First-principles data

formula, system, functional, remark, valence angle ∠(As–H–B) [degrees]
cubic BAs, "H–H defect pair (H_i–H_i), charge 0, C3v symmetry, atom: the defect's H nearest to As, with 1 As and 1 B as neighbours", r²SCAN, the cell may be too small, 180